First-principles data

When Sr3CdPtO6 (No. 167) is calculated with r2SCAN meta-GGA, the avg. on-site spring constant k of Sr is 116 N/m, the avg. on-site spring constant k of Cd is 150 N/m, the avg. on-site spring constant k of Pt is 677 N/m and the avg. on-site spring constant k of O is 160 N/m.

We ran r²SCAN+rVV10 on C8H10N4NiO6S2 (No. 2) and found that its avg. on-site spring constant k of Ni is 158 N/m, its avg. on-site spring constant k of C is 800 N/m, its avg. on-site spring constant k of O is 455 N/m, its avg. on-site spring constant k of N is 806 N/m, its avg. on-site spring constant k of H is 241 N/m and its avg. on-site spring constant k of S is 221 N/m.

When electrons in CdSnSbAs (I212121) is calculated with r²SCAN+SOC (remark: The undoped crystal's own electrons and holes change the coefficient by 10 μV/K or more up to 10¹⁸ per cm³ at 300 K, up to 10¹⁹ at 600 K and up to 10¹⁹ at 900 K, and the second set's often at heavier doping and lower temperature too. Those values hang on the gap, and on giving electrons and holes the same relaxation time. r2SCAN usually makes a gap too narrow. HSE06 gives these bands a gap of 0.01 eV), the largest ratio of power factor to scattering time at 600 K with a thermopower of at least 100 μV/K in magnitude is 12 ×10¹⁰ W/(m K² s).

When Bi2Cu2O2TeS (P4mm) is calculated with r2SCAN meta-GGA, the max. thickness-shear k² is 2.0 %, the largest thin-film piezoelectric coefficient e31,f is 0.54 C/m² and the highest piezoelectric harvester figure of merit is 0.31 GPa.

We ran r2SCAN meta-GGA on CaC2 (Immm) and found that its ε(0) is 8.8.

When Ba2ZnAs2 (Ibam) is calculated with r²SCAN+SOC (remark: The undoped crystal's own electrons and holes change the coefficient by 10 μV/K or more up to 10¹⁹ per cm³ at 900 K, and the second set's often at heavier doping and lower temperature too. Those values hang on the gap, and on giving electrons and holes the same relaxation time. r2SCAN usually makes a gap too narrow. HSE06 gives these bands a gap of 1.11 eV), the intrinsic carrier density at 600 K is 2.7e+16 per cm³ and the intrinsic carrier density at 900 K is 9.5e+17 per cm³.

When Ca2HfO4 (No. 55) (T/K = 300) is calculated with r2SCAN meta-GGA, the median mean free path Λ of thermal energy carriers is 26 nm, the median speed of heat-carrying phonons is 3.2 km s⁻¹ and the median lifetime of the phonons responsible for heat conduction is 8.6 ps.

When AgCu2PS4 (No. 31) is calculated with r2SCAN meta-GGA, the vibrational Helmholtz free energy at 50 K is 40 meV per atom, the vibrational Helmholtz free energy at 100 K is 36 meV per atom, the vibrational Helmholtz free energy at 200 K is 18 meV per atom, the vibrational Helmholtz free energy at 298 K is -10 meV per atom, the vibrational Helmholtz free energy at 600 K is -136 meV per atom and the vibrational Helmholtz free energy at 1000 K is -362 meV per atom.

We ran HSE06+SOC on hole transport in ordered Ba0.5Sr0.5Te (No. 166) and found that its absolute Seebeck coefficient S(T = 300 K) at doping level N = 1e+18 cm⁻³ is 460 μV/K, its absolute Seebeck coefficient S(T = 300 K) at doping level N = 1e+19 cm⁻³ is 268 μV/K, its absolute Seebeck coefficient S(T = 300 K) at doping level N = 1e+20 cm⁻³ is 107 μV/K and its absolute Seebeck coefficient S(T = 300 K) at doping level N = 1e+21 cm⁻³ is 30 μV/K.

We ran r2SCAN meta-GGA on D023 MnPd3 (No. 139) (T/K = 600) and found that its ω at 50% κph accumulation is 75 cm⁻¹ and its ω at 90% κph accumulation is 149 cm⁻¹.

When Sc2GeBr2 (No. 166) (T/K = 600) is calculated with r²SCAN+rVV10, the median mean free path Λ of thermal energy carriers is 17 nm, the median speed of heat-carrying phonons is 2.3 km s⁻¹ and the median lifetime of the phonons responsible for heat conduction is 6.6 ps.

When Ga2V3O8 (No. 15) is calculated with r²SCAN+U, the root-mean-square displacement of Ga along one axis at 0 K is 0.036 Å, the root-mean-square displacement of V along one axis at 0 K is 0.038 Å and the root-mean-square displacement of O along one axis at 0 K is 0.053 Å.

When hole transport in wurtzite MgTe is calculated with HSE06+SOC, the absolute Seebeck coefficient S(T = 600 K) at doping level N = 1e+18 cm⁻³ is 637 μV/K, the absolute Seebeck coefficient S(T = 600 K) at doping level N = 1e+19 cm⁻³ is 439 μV/K, the absolute Seebeck coefficient S(T = 600 K) at doping level N = 1e+20 cm⁻³ is 246 μV/K and the absolute Seebeck coefficient S(T = 600 K) at doping level N = 1e+21 cm⁻³ is 88 μV/K.

When cotunnite HfO2 is calculated with r2SCAN meta-GGA, the dν/dP of the highest-wavenumber mode is 3.0 cm-1/GPa, the mode Grüneisen parameter of the highest-frequency phonon is 1.06 and the bulk modulus is 248 GPa. Experiment gives it a bulk modulus of 340 GPa (PbCl2 type).

When PbC4NH5S2 (No. 2) is calculated with r²SCAN+rVV10, the formation energy per atom is -0.14 eV atom⁻¹.

When NaTmGeO4 (Pnma) (at 300 K) is calculated with r2SCAN meta-GGA, the phonon thermal conductivity is 5.1 W/m-K, the lattice thermal conductivity κ_pure of isotopically pure material is 5.2 W/m-K, the κph with boundary scattering for 100 nm grains is 3.3 W/m-K, the lattice thermal diffusivity αL is 2.1 mm²/s, the isochoric volumetric heat capacity is 2.40 MJ/(m³ K) and the mode-heat-capacity-weighted average anharmonic linewidth as a percentage of frequency is 2.0.